With DFT-r2SCAN, we obtain for hydrogen at an interstitial site next to a gallium monovacancy (H_{i}–V_{Ga}) in gallium arsenide (total magnetic moment 1 μB for q = -1 and 0 μB for q = -2) (remark: such values missed their lab check) a Franck–Condon shift d_FC in charge state -1, from the geometry of charge state -2 of 0.07 eV, a Huang–Rhys factor for lattice relaxation after the charge-state change -2 → -1, evaluated in charge state -1 of 5.4, an effective harmonic phonon energy of the q = -1 potential energy curve in the -1/-2 configuration coordinate diagram of 12 meV, a Franck–Condon shift d_FC in charge state -2, from the geometry of charge state -1 of 0.10 eV, a Huang–Rhys factor for lattice relaxation after the charge-state change -1 → -2, evaluated in charge state -2 of 6.6 and an effective harmonic phonon energy of the q = -2 potential energy curve in the -1/-2 configuration coordinate diagram of 14 meV.

Calculations on wurtzite GaN co-doped with Zn (8.33% of cation sites) and Zr (8.33% of cation sites) ((0001) layer biaxially strained by +2%, one Ga40Zn4Zr4N48 quasirandom cell, no configurational averaging) with DFT-r2SCAN (remark: not checked against measurements) yield a cell parameter a of 3.295 Å and a c-axis lattice constant of 5.140 Å.

With HSE06 on r²SCAN geometries, we obtain for interstitial Ni at the threading edge (a-type) dislocation in SiC in P63mc (4H polytype, Burgers vector 1/3⟨11-20⟩, line along [0001], glide plane (1-100), lowest core structure found, one defect per 10.1 Å of line) (remark: not checked against measurements) a lowest-formation-energy charge state in the dislocation core, E_F at midgap of 0.00 e, a most stable charge state in the bulk with the Fermi level at mid-gap of 0.00 e, a (0/-1) transition level above the bulk valence band maximum for the defect at the dislocation core of 1.62 eV, a charge transition level ε(+2/+1) in the bulk, relative to the VBM of 0.40 eV and a charge transition level ε(+1/0) in the bulk, relative to the VBM of 0.70 eV.

With HSE06 on r²SCAN geometries, we obtain for an O atom (neighbours Ga at 1.87 Å (which has 4 O), Zn at 1.98 Å (4 O), In at 2.12 Å (4 O), Zn at 2.20 Å (5 O); 3.85 Å from the defect) at an O vacancy holding one H (charge 0; as H on metal; the missing O was bonded to 2 In and 2 Zn; nearest metals In at 2.0 Å, Zn at 2.1 Å, In at 2.2 Å, Zn at 2.2 Å and Zn at 3.5 Å) in amorphous 1:1:2 indium-gallium-zinc oxide (remark: a learned potential made the glass; this form is never the stable one in HSE06) a spin-up minus spin-down s-electron count in the atomic PAW sphere of 0.007 electrons and an atomic p spin population (PAW sphere) of 0.052 electrons.

With DFT-PBEsol, we obtain for wurtzite ZnO with Ca on 8.33% of the cation sites ((0001) film at -1% biaxial strain, one quasi-random Zn44Ca4O48 cell, lowest unconstrained path found for polarization reversal in 48 formula units) (remark: not checked against measurements) a polarization switching barrier of 53.9 meV per formula unit.

With harmonic transition-state theory on RPBE//rev-vdW-DF2, we obtain for the reaction RuCl4* + H* → RuCl3* + HCl* on Al-terminated RuAl(100) precovered with 16.7 H per nm² (lateral cell area: 1.07 nm²) (remark: the layer rearranges into a higher form than its reference, and a lower one may exist; it may split as it lands; the barrier may be too high, as the path starts above the reactants' lowest state; only an estimate, as no saddle converged; may be too fast, as any rise to the separated fragments isn't counted; further bonds break past the saddle) a log10 of the forward rate constant in s⁻¹ at 200 °C, per site at unit coverages of -29.9, a log10 of the forward rate constant in s⁻¹ at 300 °C, per site at unit coverages of -22.4 and a log10 of the forward rate constant in s⁻¹ at 400 °C, per site at unit coverages of -17.1.

Calculations on S diffusion along the Σ11 (113)[1-10] symmetric tilt grain boundary in fcc Au with DFT-PBEsol (remark: the same calculation in r2SCAN missed its lab check) yield a relative stability of substitutional S (energy above the lowest-energy S state there) of 0.00 eV, a substitutional sulfur–gold vacancy pair energy relative to the most stable sulfur state there of 0.21 eV and a relative stability of the S interstitial/interstitialcy (energy above the lowest-energy S state there) of 0.71 eV.

Calculations on a surface Si atom (bonded to 3 Si, and to N of the adsorbate; 0.5 Å below the adsorbate-free surface's top heavy atom) beside intact adsorbed EtNH2 on unpassivated silicon (100) in the p(2×2) tilted-dimer structure (adsorption density 0.85 nm⁻²) with r²SCAN on r²SCAN+rVV10 geometries yield a ground-state QTAIM charge of Si of 0.16 e and a Bader charge of Si with the core hole (hole charge included) of -0.57 e.

With DFT-r2SCAN, we obtain for S trapped at a vacancy of Si in CoSi in P213 (S next to 7 Co and 6 Si) a smallest ħω of the three localized S modes in a rigid host lattice of 35 meV, an intermediate ħω of the three localized S modes in a rigid host lattice of 35 meV and a highest vibrational mode energy ħω of S (host atoms fixed) of 42 meV.

With r²SCAN+rVV10//rev-vdW-DF2, we obtain for the reaction H2O* → OH* + H* on Ru(0001) precovered with 6.9 CH3 per nm² (1.02 nm² cell) (remark: the same calculation in rev-vdW-DF2 missed its lab check on clean surfaces' barriers) an activation energy from the adsorbed reactant of 0.62 eV, a reverse activation barrier from the separately adsorbed products of 0.85 eV and a ΔE_TS relative to the clean surface (gas-phase reference for both) of 0.01 eV.

With DFT-PBEsol, we obtain for the band of the O-H stretch of hydrogen-bonded OH bonded to Si (mixed with the O-H stretch of weakly hydrogen-bonded OH bonded to Si; the higher in wavenumber of 2 such; one mode per cell) at the reacting site before the step O-H* + O-Si(nPr)Cl2* → (O)2Si(nPr)Cl* + HCl (earlier: Si(nPr)Cl3 binds at O-H and loses Cl as HCl) on amorphous SiO2 with a surface OH density of 4.1 nm⁻² (A_cell = 1.5 nm²) (remark: not checked against measurements; one small patch, and a learned potential made the glass; rough, from few k-points) an IR intensity per cell summed over both in-plane directions of 420 km/mol.

With ωB97M-V//ωB97X-D3(BJ), we obtain for the gas-phase dissociative ionization e⁻ + La(OH)(OiPr)2 → La(OH)(OiPr) + OiPr⁺ (rearranged) + 2 e⁻ (remark: not checked against measurements) a 0 K thermochemical threshold energy of 10.34 eV.

With PBEsol on r²SCAN+rVV10 geometries, we obtain for a shorted FeCAP made of (001)-oriented Pca21 Hf0.5Zr0.5O2 and (100)-oriented, oxygen-terminated RuO2 electrodes (8 cation planes thick, ordered alloy, rutile RuO2 strained to fit the film, abrupt single-domain model, polarization counted from cubic fluorite, with 1 O added for each outermost cation at its top interface, polarized away from the top interface) (remark: the same calculation in HSE06 missed its lab check; sensitive to spin) an n-type Schottky barrier with polarisation pointing away from the interface of 3.41 eV, a Φ_n (P pointing toward the interface) of 1.73 eV, a p-type Schottky barrier with polarisation pointing away from the interface of 0.63 eV and a hole Schottky barrier height with polarization pointing toward the interface of 2.31 eV.

Calculations on SiFN(CH3)2* on Si/Ti-terminated Ti5Si3(0001) with rev-vdW-DF2 (remark: the program warned about an electronic state) yield a nearest surface Ti distance from adsorbate N of 2.27 Å, a nearest surface Ti distance from adsorbate Si of 2.44 Å, a nearest surface Ti distance from adsorbate F of 2.15 Å, a d_max(C-N) within the adsorbate of 1.49 Å, a d(N–Si) in the adsorbate of 1.83 Å and a d(Si–F) in the adsorbate of 1.76 Å.

With optB88-vdW//rev-vdW-DF2, we obtain for the Ir(C2H4)2(acac) adsorbate on Ir(211) in the presence of 7.7 pre-adsorbed CO per nm² (1.82 nm² cell, acac: acetylacetonate) (remark: a rough estimate, and no saddle; the path's top lies elsewhere) a barrier to passage of the molecule through the surface layer, measured from the gas phase of 0.17 eV.

With r²SCAN+rVV10, we obtain for the reaction GaCl(g) + H* → GaHCl* (insertion in a surface bond) at a surface N atom on H-covered AlN(000-1) (H on three top atoms in four, 1.00 nm² cell) a saddle-point distance R(Ga···N) of the bond formed in the reaction of 3.09 Å, a saddle-point distance R(Ga···H) of the bond formed in the reaction of 1.66 Å, a saddle-point distance R(N···H) of the bond broken in the reaction of 1.79 Å and a saddle-point imaginary-mode frequency (lower bound) of 799 cm-1.

Calculations on a Zn atom (bonded to 3 O; to 4 O without the defect; 1.63 Å from the defect) at an O vacancy (charge 0; the missing O was bonded to 1 In, 1 Ga and 2 Zn; nearest metals Ga at 1.4 Å, Zn at 1.6 Å, Zn at 1.7 Å, In at 2.7 Å and Zn at 3.3 Å) in amorphous 5:1:6 indium-gallium-zinc oxide with HSE06 on r²SCAN geometries (remark: such values missed their lab check; a learned potential made the glass) yield a ⁶⁷Zn C_Q of 18.6 MHz.

Calculations on the TaO(OH)2-OTaO(OH)2 cluster model of Ta2O5 at the second transition state of tantalum–oxygen bond scission by H2PO4⁻ in aqueous medium (3 further explicit waters, etchant at 1 mol/L, a path on which the metal first binds the new group; at this point: H transfer) with B3LYP-D4/C-PCM yield a magnitude of the imaginary vibrational frequency of 949 cm-1.

With HSE06 ΔSCF on r²SCAN+rVV10 geometries, we obtain for a C atom (bonded to 2 O and C) of intact adsorbed EtCOOH on bare, unpassivated (101) surface of the anatase polymorph of TiO2 (adsorption density 0.86 nm⁻²) (remark: less sure, as electrons probably drifted into a level that the hole pulls down) a C 1s BE (vs. E_vac of the adsorbate-free surface, one-point calibration to experiment) of 295.10 eV.

Calculations on subsurface interstitial B under the Cu(100) surface (1.7 B atoms/nm², most stable site up to 2.15 Å deep) with RPBE on rescaled rev-vdW-DF2 geometries (remark: the same calculation in rev-vdW-DF2 missed its lab check on pure metals; a host atom moved far off its site; metastable, as a structure with a displaced host atom lies lower) yield an energy of absorption per B atom from BH3 gas with release of 3/2 H2 gas (negative if exothermic) of 0.49 eV and an energy referenced to boron adsorbed on the surface of 0.36 eV.

With PBE0-D3(BJ)//ωB97X-D3(BJ), we obtain for the gas-phase abstraction Ti(N(CH3)2)2Cl2 + CH3 → Ti(N(CH3)2)2Cl + CH3Cl (remark: the same calculation in ωB97M-V missed its lab check on activation energies; the saddle lies below the separated products) an activation enthalpy ΔH‡ at 298 K for the doublet pathway from isolated reactants of 66.6 kJ/mol.

With DFT-HSE06, we obtain for interstitial O near the interface of HfSiO4 on Si(001) (0.5 Å into the Si from interface 2, the lower (001) face of Si against HfSiO4, bonded to 3 Si at charge +2, bonded to 2 Si at charge -2) (remark: one site in one model) a spin-only total magnetic moment of the supercell, charge state 0 of 0.00 Bohr magnetons, a shortest bond length of the O atom, to Si, charge state 0 of 1.639 Å and a partial charge of the oxygen atom from intrinsic atomic orbitals, charge state 0 of -0.89 e.

Calculations on Na on Cu's site next to Zn on Cu's site in Cu2O in Pn-3m (charge +1, atom: Zn with 2 O at 1.83 to 1.86 Å, part of the defect) with DFT-r2SCAN yield a Zn Bader charge q (ground state) of 1.00 e.

With DD-PBE0 on HSE06 geometries, we obtain for manganese replacing hafnium (MnHf) in ordered Hf0.5Zr0.5O2 in #7 (polar orthorhombic phase, Hf and Zr in alternate (001) planes, charge -2, spin 5/2, about C1 symmetry, nucleus: O with 2 Zr at 1.97 to 2.07 Å and 1 Mn at 2.21 Å, 2.21 Å from the atom with the most spin, mean of 2 alike) an isotropic hyperfine interaction with the oxygen-17 nucleus of -6.97 MHz, a ¹⁷O dipolar hyperfine coupling T (A∥ = a_iso + 2T) of -1.10 MHz and an integrated spin magnetization in the atom's Voronoi volume of 0.042 electrons.

With transition-state theory on RPBE with PBEsol's prefactor, we obtain for an isolated Al adatom at the B-type step (triangular microfacet) on Pd(111) (remark: the same calculation in r2SCAN+rVV10 missed its lab check on barriers; the adatom is metastable, as it's lower once it enters or rearranges the surface; the slab's magnetism may be an artefact; the prefactor is assumed, and may be tenfold off; only a scale, as the barrier is under 3 kT) an interlayer mass-transport rate per path, exchange mechanism, downward, at 25 °C of 2.8e+11 s⁻¹, an interlayer mass-transport rate per path, exchange mechanism, downward, at 100 °C of 4.8e+11 s⁻¹, an interlayer mass-transport rate per path, exchange mechanism, downward, at 250 °C of 8.9e+11 s⁻¹ and an interlayer mass-transport rate per path, exchange mechanism, downward, at 400 °C of 1.3e+12 s⁻¹.

With optB88-vdW//rev-vdW-DF2, we obtain for the reaction H2* → 2 H* on Ni-terminated δ-Ni2Si(100) (axes b < a < c) precovered with 5.7 SiCl per nm² (lateral cell area: 1.05 nm²) (remark: the same calculation in rev-vdW-DF2 missed its lab check on clean surfaces' barriers) an activation energy from the adsorbed reactant of 0.26 eV, a reverse activation barrier from the separately adsorbed products of 0.32 eV, an E_TS relative to the gas-phase reactant of -0.06 eV and a ΔE_TS relative to the clean surface (gas-phase reference for both) of -0.02 eV.

With collision-limit rate theory on ωB97M-V//ωB97X-D3(BJ), we obtain for the vapor-phase reaction of CoCl2(TMEDA) with AlH(CH3)2 to form CoHCl(TMEDA) and Al(CH3)2Cl (tmeda: tetramethylethylenediamine) (remark: not checked against measurements; no saddle was found, and the real rate may be far lower) a log10 of an upper limit on the reaction probability per collision at 100 °C in the high-pressure limit of -0.7, a log10 of an upper limit on the reaction probability per collision at 200 °C in the high-pressure limit of -0.5, a log10 of an upper limit on the reaction probability per collision at 300 °C in the high-pressure limit of -0.4 and a log10 of an upper limit on the reaction probability per collision at 400 °C in the high-pressure limit of -0.3.

With LAK with a full core hole on r²SCAN geometries, we obtain for the O atom (of those within 4 Å) whose 1s level changes most at an O vacancy (charge +2) in non-crystalline In-Zn oxide of metal composition In:Zn = 1:5 (remark: such values missed their lab check; a learned potential made the glass; some sites aren't minima in HSE06; some sites include a lasting rearrangement of the glass) a ⟨E_onset⟩ of the O K edge (mean of 25 sites, σ_abs = 0.25 Mb, broadening 1 eV, aligned to exp. ZnO peak) of 531.64 eV, a min E_onset of the O K edge (25 sites, σ_abs = 0.25 Mb, broadening 1 eV, aligned to exp. ZnO peak) of 530.14 eV, a highest O K-edge XAS onset energy among 25 sites (at a cross section of 0.25 Mb, broadened by 1 eV, aligned to the experimental ZnO peak) of 532.20 eV, a 1σ(E_onset) for O K-edge absorption over 25 sites of 0.42 eV, a mean O K-edge leading-edge position at 0.25 Mb for the 3 sites with 2 In and 2 Zn in the first coordination shell (1 eV broadening, calibrated to the experimental ZnO peak position) of 531.58 eV and a mean O K-edge leading-edge position at 0.25 Mb for the 11 sites with 1 In and 3 Zn in the first coordination shell (1 eV broadening, calibrated to the experimental ZnO peak position) of 531.50 eV.

With DD-PBE0 on HSE06 geometries, we obtain for osmium at a substitutional site (OsC) in carbon in #227 (charge +1, spin 1/2, about D2d symmetry, nucleus: Os with 12 C at 1.83 to 2.59 Å, part of the defect and with the most spin) (remark: transition-metal guests' couplings missed their lab check; the orbital term is left out, and may be large; the isotropic part lacks core polarization) a b(¹⁸⁹Os) (with A∥ = a + 2b) of 75.8 MHz.

With r²SCAN ΔSCF on r²SCAN+rVV10 geometries, we obtain for a Cl atom (bonded to Si) of intact adsorbed SiH3Cl on pristine C54 TiSi2(001) (adsorption density 0.64 nm⁻²) (remark: its lab check passed, but had no case like this; the thin slab distorts; the surface is metastable, as it has a lower form; at best metastable, as a reacted form is lower) a Cl 2p3/2 BE (vs. E_F, one-point calibration to experiment) of 198.74 eV.

Calculations on a C atom (bonded to H, 2 C and Mg; C-C 1.42 Å, C-Mg 2.36 Å; one of 5 alike) of intact adsorbed MgCp2 on amorphous Al2O3 surface at a coverage of 7.2 F atoms per nm² (adsorption density 0.90 nm⁻²) with PBEsol ΔSCF on r²SCAN+rVV10 geometries (remark: its lab check passed, but had no case like this; one small patch, and a learned potential made the glass; the surface is metastable, as it has a lower form; partly dissociated, with a bond stretched by over 18%; a bond of the surface opens) yield a C 1s BE (vs. E_vac of the adsorbate-free surface, one-point calibration to experiment) of 290.24 eV.

With r²SCAN+rVV10 on rev-vdW-DF2 geometries, we obtain for an ordered monolayer of the carboxylic acid C11H5F17O2 (R-COOH → RCOO* + H*, R = 1H,1H,2H,2H-perfluorodecyl, H* on a surface anion) on pristine GaN(10-10) (areal density 3.04 nm⁻², 1-molecule supercell) (remark: this kind of calculation missed its lab check; such changes were mostly too negative) a coating-induced vacuum level shift without band bending of 0.14 eV.